Calculated properties

formula; space group; system; theory; remark; result
Cs2PtTe2S; P2_1/m; -; HSE; -; calculated band gap 1.44 eV
bismuth aluminum oxide BiAlO3; Pcca; -; r²SCAN; -; "optical dielectric constant entering the Fröhlich polaron model 4.37; static relative permittivity ε_s entering the polaron model 25.5; mean longitudinal optical phonon energy ħω_LO 46 meV"
NdBN3H3; P63/m; (10-11) surface, another cut; r²SCAN; may be polar; surface energy γ 1.24 J/m^2
intermetallic Ni6IrZn3Ga2; P1; -; r²SCAN; -; net magnetization 0.00 μB per atom
Ni4In2RhSbO12; R3; -; r²SCAN; -; "decomposition energy ΔE_d (compound minus competing phases) 79 meV/atom; density of states at the Fermi energy 0.19 per eV per atom"
Sr6MgFe2WO14; P4/n; -; r²SCAN; -; ΔE_f -2.71 eV/atom
scandium nickel arsenide ScNiAs; Pnma; -; r²SCAN; -; net magnetization 0.00 μB per atom
Ti3Sn2B4; P-3m1; -; GGA-PBEsol; -; volume per atom 12.5 Å³/atom
intermetallic BaPb6Bi; Fm-3m; -; r²SCAN+rVV10; -; volume per atom 32.1 Å³/atom
(112)-oriented intermetallic TaCoNi2 surface; I4/mmm; -; r²SCAN; -; surface energy γ 2.52 J/m^2
barium niobium oxide Ba2Nb7O10; I4/mmm; -; r²SCAN; -; bulk modulus 182 GPa
barium aluminum iridium oxide BaAl2Ir2O7; P6_3/m; -; HSE; -; ΔE_f -2.03 eV/atom